Calculated properties

Within VASP (PBE), Zr$_{3}$Si$_{5}$ on silicon doped at 3 × 10²⁰ cm⁻³ with aluminum occupying 3/3 of the sites in plane 1 is found to have an electron barrier height of 0.225 eV, a depth of the Fermi energy within the bands of the slab itself of 0.00 eV and a log₁₀ ρ$_{c}$,p of -8.76 Ω cm².
Within our DFT code (r2SCAN), Y$_{3}$Si$_{5}$ on silicon doped at 2.5 × 10²⁰ cm⁻³ with gallium occupying 1/3 of the sites in plane 1 is found to have an electron barrier height of 0.446 eV, a depth of the Fermi energy within the bands of the slab itself of 0.00 eV and a log₁₀ ρ$_{c}$,p of -8.71 Ω cm².
the aluminum contact to the (110) face of germanium through a spacer of ZnSe 3 planes thick was studied in our DFT code (PBE), where its electron barrier height equals 0.925 eV, its decimal logarithm of the density of states at the middle of the band gap equals 13.11 per eV and cm² and its work of separation per unit area equals 0.818 J/m2.
Within our DFT code (PBE), the Ti–GaP(110) junction with 3 ML of AlP inserted at the interface is found to have an electron barrier height of 1.74 eV, a decimal logarithm of the density of states at the middle of the band gap of 13.04 per eV and cm² and a work of separation per unit area of 2.14 J/m2.
Within our DFT code (PBE), the Al–GaP(110) junction with 3 ML of ZnS inserted at the interface is found to have an electron barrier height of 1.74 eV, a decimal logarithm of the density of states at the middle of the band gap of 12.77 per eV and cm² and a work of separation per unit area of 1.11 J/m2.
the aluminum contact to the (110) face of silicon through a spacer of GaP 3 planes thick was studied in our DFT code (r2SCAN), where its electron barrier height equals 0.833 eV.
Within our DFT code (LDA), the Ca–InP(110) junction with 2 ML of CdS inserted at the interface is found to have an electron barrier height of 0.469 eV, a decimal logarithm of the density of states at the middle of the band gap of 13.96 per eV and cm², a work of separation per unit area of 1.41 J/m2 and a Fermi-level pinning slope S of 0.22.
type-B CoSi$_{2}$ on silicon doped at 2 × 10²⁰ cm⁻³ with phosphorus occupying 1/3 of the sites in plane 0 was studied in VASP (PBE), where its electron barrier height equals 0.425 eV, its depth of the Fermi energy within the bands of the slab itself equals 0.00 eV and its log₁₀ ρ$_{c}$ (n-type) equals -8.67 Ω cm².
Ag on P-terminated 2-atomic-layer ZnS on Si(110) was studied in our DFT code (r2SCAN), where its electron barrier height equals 1.05 eV.
the Pt overlayer separated from the (110) face of GaP by 2 silicon planes was studied in our DFT code (LDA), where its electron barrier height equals 1.50 eV, its decimal logarithm of the density of states at the middle of the band gap equals 13.85 per eV and cm² and its work of separation per unit area equals 2.73 J/m2.
Within our DFT code (LDA), the Sc$_{3}$Si$_{5}$ contact to 3 × 10²⁰ cm⁻³ doped Si with Ca first and 3/3 B in atomic plane 2 is found to have an electron barrier height of 0.558 eV, a work of separation per unit area of 2.45 J/m2, a depth of the Fermi energy within the bands of the slab itself of 0.085 eV and a log₁₀ ρ$_{c}$,p of -9.23 Ω cm².
type-B NiSi$_{2}$ on silicon with iridium first at the interface and a substrate doping of 3 × 10²⁰ cm⁻³ was studied in VASP (PBE), where its electron barrier height equals 0.553 eV, its depth of the Fermi energy within the bands of the slab itself equals 0.00 eV and its log₁₀ ρ$_{c}$,p equals -9.14 Ω cm².
Within our DFT code (r2SCAN), Hf$_{3}$Si$_{5}$ on silicon doped at 3 × 10²⁰ cm⁻³ with gallium occupying 2/3 of the sites in plane 2 is found to have an electron barrier height of 0.497 eV, a depth of the Fermi energy within the bands of the slab itself of 0.00 eV and a log₁₀ ρ$_{c}$,p of -8.88 Ω cm².
Within our DFT code (LDA), the Ag–GaAs(110) junction with 2 ML of BeTe inserted at the interface is found to have an electron barrier height of 1.03 eV, a decimal logarithm of the density of states at the middle of the band gap of 13.74 per eV and cm² and a work of separation per unit area of 1.32 J/m2.
Ag/H/1-layer Si/GaP(110) was studied in our DFT code (r2SCAN), where its electron barrier height equals 0.967 eV.
the Ca–GaP(110) junction with 2 ML of ZnSe inserted at the interface was studied in our DFT code (PBE), where its electron barrier height equals 1.66 eV, its decimal logarithm of the density of states at the middle of the band gap equals 13.05 per eV and cm² and its work of separation per unit area equals 0.702 J/m2.